Simulation summary

amorphous SiO2 surface with 1.4 free OH/nm², etch step (*O)3Si(OH) + HF(g) + NH3(g) → (*O)3SiF + H2O(g) + NH3(g) (HF replacing OH, with NH3 as the proton's relay), at the Si that starts bonded to O at 1.62, O at 1.63, O at 1.65 and O at 1.66 Å, whose 1.62 Å bond breaks, 1.45 nm² cell
functional: transition-state theory on rev-vdW-DF2//r2SCAN+rVV10
remark: r2SCAN+rVV10 missed its lab check on barriers; a lower path may exist; one patch of a glass that a learned potential made; one site of one small amorphous model; the products lie above the transition state; the surface is metastable, as it has a lower form
log10 of the forward rate constant (s⁻¹) at 25 °C, starting from the adsorbed reactant: 1.2
log10 of the forward rate constant (s⁻¹) at 250 °C, starting from the adsorbed reactant: 6.5
log10 of the forward rate constant (s⁻¹) at 600 °C, starting from the adsorbed reactant: 9.4